SrCoO₆Br [P312], with the lattice vectors of SrCoO₆I
functional: LDA+U
lowest optical phonon frequency at Γ (imaginary shown as negative): 121.0 cm^-1